With ωB97X-D3(BJ), we obtain for gaseous Sn(OH)(Me-amd) (name: (N,N'-dimethylacetamidinato)(hydroxo)tin) a d(Sn–O) of 1.992 Å, a centre-to-ligand Sn–N distance of 2.242 Å, a N–Sn–N valence angle of 59 degrees and a θ_N-Sn-O of 96 degrees.
Calculations on the third transition state in the aqueous cleavage of the Sn-O bond of Sn(OH)3-OZn(OH)(H2O)2 (a cluster model of an oxide of In, Ga, Zn or Sn, such as IGZO or ITO) by HF2⁻ (3 further explicit waters, etchant at 1 mol/L, a path on which the metal first binds the new group; at this point: Sn-O breaks) with B3LYP-D4/C-PCM yield a Sn(central)–O(leaving) bond length of 3.325 Å and a modulus of the imaginary frequency ω_i of 61 cm^-1.
Calculations on gaseous SnOF⁺ (singlet, cation of: fluorooxotin) with ωB97X-D3(BJ) (remark: a ground state's spin is unsure) yield a d(Sn–O) of 1.774 Å, a d(Sn–F) of 1.829 Å and a θ_F-Sn-O of 180 degrees.
Calculations on the transition state in the aqueous cleavage of the Sn-O bond of Sn(OH)3-OSn(OH)3 (a cluster model of SnO2) by OH⁻ (6 further explicit waters, etchant at 1 mol/L, hydrolysis; at this point: Sn-O breaks) with B3LYP-D4/C-PCM yield a Sn(central)–O(leaving) bond length of 3.180 Å and a modulus of the imaginary frequency ω_i of 90 cm^-1.
Calculations on TS1 for Sn-O cleavage of Sn(OH)3-OSn(OH)3 (SnO2 cluster model) by aqueous Cl⁻ (3 further explicit waters, etchant at 1 mol/L, a path on which the metal first binds the new group; at this point: Sn-Cl forms) with B3LYP-D4/C-PCM yield a Sn(central)–O(leaving) bond length of 2.144 Å, a modulus of the imaginary frequency ω_i of 64 cm^-1, a length of the partially formed Sn-Cl bond of 3.378 Å and an entering group–reaction centre–leaving group angle of 62 degrees.
Calculations on the second transition state in the aqueous cleavage of the Sn-O bond of Sn(OH)3-OGa(OH)2(H2O) (a cluster model of an oxide of In, Ga, Zn or Sn, such as IGZO or ITO) by HCl (3 further explicit waters, etchant at 1 mol/L, its parts already together, a path on which the metal first binds the new group; at this point: 2 H transfers) with B3LYP-D4/C-PCM yield a Sn(central)–O(leaving) bond length of 2.086 Å and a modulus of the imaginary frequency ω_i of 768 cm^-1.
Calculations on the intermediate species in Sn–O bond rupture via HF attack on Sn(OH)3-OSn(OH)3 (a molecular model of SnO2) in aqueous medium (3 further explicit waters, etchant at 1 mol/L, a path on which the metal first binds the new group; at this point: with the bond whole and a new group other than water on the metal) with B3LYP-D4/C-PCM yield a Sn(central)–O(leaving) bond length of 2.154 Å, a Sn–F bond distance (new bond) of 2.017 Å and an angle between the newly bound group and the leaving group at the reaction center of 170 degrees.
With ωB97X-D3(BJ), we obtain for gaseous Sn(OEt)⁻ (triplet, anion of: ethoxotin) a d(Sn–O) of 2.083 Å.
With B3LYP-D4/C-PCM, we obtain for the third transition state in the aqueous cleavage of the Sn-O bond of Sn(OH)3-OSn(OH)3 (a cluster model of SnO2) by H2O2 (keeping its O-O bond) (3 further explicit waters, etchant at 1 mol/L, a path on which the metal first binds the new group; at this point: Sn-O breaks) a Sn(central)–O(leaving) bond length of 3.203 Å and a modulus of the imaginary frequency ω_i of 55 cm^-1.